formula & functional & remark & Arrhenius activation energy for diffusion along [1$\bar{1}$00], including any point-defect formation term [eV] & Arrhenius activation energy for diffusion along [11$\bar{2}$$\bar{6}$], including any point-defect formation term [eV] & minimum activation energy over directions, referenced to bulk diffusion [eV] & segregation-corrected activation energy difference, Q$_{gb}$ + E$_{seg}$ − Q$_{bulk}$ (easiest direction) [eV] \\
\hline
Mn diffusion along the [1$\bar{1}$00] symmetric tilt boundary with a (11$\bar{2}$1) boundary plane in hcp Ru & DFT (PBEsol) & the same calculation in r2SCAN missed its lab check & 3.31 & 3.31 & -1.95 & -2.19 \\